Calculated properties

With DFT-r2SCAN, we obtain for a suspended (101)-oriented film, 1.19 nm in thickness, of MoSi<sub>2</sub> (I4/mmm) (conduction along [010] at 300 K, slab of 12 atomic layers cleaved to leave Si 0.99 Å above the underlying Mo plane on each face, ordered array of 7.4 F adatoms per nm² on the upper face) (remark: not checked against measurements) a ballistic conductance per width of 4.33 G₀/nm, a ballistic conductance per cross-sectional area of 0.283 ×10¹⁵ S/m², a ratio to the bulk's ballistic conductance per area of 2.61, a ratio to the bulk's conductivity (at the same constant relaxation time) of 1.84 and a ratio to the clean film's ballistic conductance (along the same crystal direction) of 0.580. Calculations on the Y<sub>Zr</sub>-V<sub>O</sub> complex in monoclinic ZrO<sub>2</sub> (most stable configuration of each charge state) with DFT-r2SCAN (remark: the supercell may bias an open shell's anisotropy; not checked against measurements) yield a slope of the formation energy with tensile biaxial strain in the (001) plane (charge 0) of -46 meV/% and a slope of the formation energy with tensile strain under uniaxial stress along [100] (charge 0) of -32 meV/%. Calculations on Fe on Ga's site next to a vacancy of N in wurtzite GaN (P63mc) (net spin 5 μB at charge +3 and 4 μB at charge +2, in a metastable form at charge +3) with DFT-HSE06 (remark: one charge would lose its carrier to a band; such energies were too low in their lab check) yield a vertical emission energy if radiative (electron capture at charge +3) of 2.87 eV and a vertical photoionization energy (hole release from charge +3) of 0.34 eV. With r2SCAN with HSE06 band edges, we obtain for interstitial Au in BN (F-43m) (remark: a lower state may be missing; a further charge may be stable; the guest may have taken a host atom's site) a lowest stable charge of -1 e. With DFT-HSE06, we obtain for Mn<sub>Si</sub> in 3C-SiC (3C polytype, charge -2, spin 5/2, about Td symmetry, nucleus: C with 4 Si at 1.88 to 1.89 Å, 5.66 Å from the atom with the most spin, mean of 4 alike) an isotropic ¹³C hyperfine coupling a of 0.44 MHz, an axial ¹³C hyperfine coupling b (A∥ = a + 2b) of 0.09 MHz and a net spin on the atom (in its Voronoi cell) of 0.001 electrons. Calculations on initially clean Ag(111) after adsorption of 1.2 Br atoms per nm² (in-plane supercell area: 0.86 nm2) with RPBE//r2SCAN+rVV10 (remark: r2SCAN+rVV10 missed its lab check on level shifts) yield a work function of 4.59 eV and a change in work function from the unmodified surface of 0.33 eV. With DFT (LDA), we obtain for a bilayer of HfSSe (Se-Hf-S from the bottom) on HfS2 in AbC AbC stacking (sites lettered from the bottom, anions in capitals, strained to a common lattice) (remark: not checked against measurements) a valence band maximum relative to the vacuum above of -5.744 eV and a conduction band minimum relative to the vacuum above of -5.411 eV. Calculations on the reaction Pt(MeCp)(CH3)3(g) + 10 H2(g) → Pt(s) + 9 CH4(g) with RPBE//rev-vdW-DF2 (remark: this method missed its lab check, putting depositions too far uphill) yield an electronic reaction energy of -10.74 eV, a reaction free energy with each gas at 1 bar (200 °C) of -8.42 eV, a reaction free energy with each gas at 1 bar (300 °C) of -8.23 eV and a reaction free energy with each gas at 1 bar (400 °C) of -8.00 eV. With PBE0-D3(BJ)//ωB97X-D3(BJ), we obtain for the gas-phase dissociative ionization e⁻ + RuH(iPr-amd)(CO)2 → Ru(iPr-amd)(CO)2 + H⁺ + 2 e⁻ (iPr-amd: N,N'-diisopropylacetamidinato) (remark: not checked against measurements) a thermochemical threshold energy at 0 K of 16.34 eV. With DFT-r2SCAN, we obtain for a Zn atom (bonded to 4 O; 3.95 Å from the defect) at interstitial H (charge +1; as a hydroxyl; nearest metals Zn at 2.3 Å, Zn at 2.4 Å, In at 2.6 Å, In at 2.8 Å and In at 2.9 Å) in In-Zn-O in the amorphous phase (In:Zn at. ratio 1:3) (remark: such values missed their lab check; a learned potential made the glass) a quadrupole coupling C_Q of ⁶⁷Zn of 15.7 MHz and a field-gradient asymmetry η of 0.57. Calculations on the homogeneous gas reaction IrCl(CO)<sub>3</sub> + CH<sub>3</sub> → Ir(CO)<sub>3</sub> + CH<sub>3</sub>Cl (abstraction route) with transition-state theory with Eckart tunneling on ωB97M-V//ωB97X-D3(BJ) (remark: not checked against measurements; strong spin-orbit coupling is left out) yield a log10 of the rate constant in cm³ molecule⁻¹ s⁻¹ (100 °C, high-pressure limit) of -23.7, a log10 of the rate constant in cm³ molecule⁻¹ s⁻¹ (200 °C, high-pressure limit) of -21.3, a log10 of the rate constant in cm³ molecule⁻¹ s⁻¹ (300 °C, high-pressure limit) of -19.7 and a log10 of the rate constant in cm³ molecule⁻¹ s⁻¹ (400 °C, high-pressure limit) of -18.6. Calculations on one N2 molecule in GeO<sub>2</sub> (amorphous) (at one cell's bottleneck, in a ring of 8 Ge and 8 O atoms, centred 1.38 Å from the nearest atom of the undisturbed glass, closest contact N to O 2.63 Å) with PBE0-D3(BJ) on r2SCAN+rVV10 geometries (remark: not checked against measurements; a learned potential made the glass; bonds of the glass change) yield a barrier to permeation (highest point of the easiest path through the glass, relative to the free gas) of 1.50 eV and a barrier to diffusion (highest point of the easiest path through the glass, relative to the lowest site) of 1.82 eV.